First-principles data

formula & symmetry & case & theory & remark & result \\
\hline
MgFeSn2O6 & P1, no. 1 & - & r2SCAN+U & - & D_calc 5.97 g/cc; energy relative to the most stable decomposition products 19 meV per atom \\
ZrFe3 & Pm-3m, no. 221 & (310) facet & DFT (r2SCAN) & - & E_surf 1.63 J/m2 \\
SrAg2GeS4 & I222, no. 23 & - & DFT (r2SCAN) & without LO-TO splitting & highest phonon wavenumber at q = 0 (without LO–TO splitting) 388 cm-1 \\
CoIn8 & P-62m & - & DFT (r2SCAN) & - & V/N 23.5 Å³ per atom \\
ZrAsTe & Immm, no. 71 & temperature: 600 & Boltzmann equation in r2SCAN+rVV10 & without scattering by electrons; metallic, and in good metals electrons carry most of the heat; the lattice part leaves out scattering by electrons, so may be too high & average lattice thermal conductivity at 600 K from the Boltzmann transport equation with r2SCAN 5.08 W/mK; κ_lat along the lowest-conductivity axis (T = 600 K, BTE, r²SCAN) 3.58 W/mK; r2SCAN Boltzmann-transport lattice thermal conductivity anisotropy (highest/lowest direction) at 600 K 2.06 \\
In4GeS4 & Pa-3, no. 205 & - & hybrid DFT (HSE06) & - & computed electronic band gap 2.01 eV \\
Mn5O8 & C2/m, no. 12 & - & hybrid DFT (HSE06) & - & cutoff MFP giving half of the total lattice thermal conductivity at room temperature by the BTE with the HSE06 hybrid functional 49.8 nm; relative contribution of four-phonon processes to the scattering of heat-carrying modes at room temperature, from the Boltzmann transport equation with HSE06 5.4 % \\
PaAs2 & P4/nmm, no. 129 & - & DFT (r2SCAN) & - & modulus of elasticity in shear 63 GPa; elastic modulus 160 GPa \\
Sc3Cu & Pnma, no. 62 & (021) facet & DFT (r2SCAN) & - & E_surf 1.56 J/m2 \\
Ga2Te3 & Cc, no. 9 & - & r2SCAN with independent particles and HSE06's gap & - & difference in optical absorption threshold between polarizations 0.29 eV; high-frequency dielectric constant ε∞ in the independent-particle approximation 9.52; theoretical maximum solar cell efficiency for a film 30 nm thick 10.47 %; α at λ = 589 nm 9.63 per μm \\
Sr2RhO4 & I41/acd, no. 142 & - & Meep, on r2SCAN & - & extinction ratio of the wire grid at 248 nm 12.8 dB; 248 nm transmittance as a wire-grid polarizer 63 % \\
NbMoS4 & Pm, no. 6 & - & optB86b-vdW & - & V/N 18.4 Å³ per atom \\
Mo3Al2Si4 & C2, no. 5 & - & linear response in r2SCAN & - & total EPC strength 0.40 \\
LaB2O4Cl & P-1, no. 2 & - & hybrid DFT (HSE06) & - & computed electronic band gap 6.69 eV \\
GdHfB4 & P6/mmm & (10-12) surface & DFT (r2SCAN) & - & electron work function 3.49 eV \\
Cu2GeSeS2 & Cc, no. 9 & - & DFT (r2SCAN) & - & optical dielectric constant calculated with r2SCAN 12.50 \\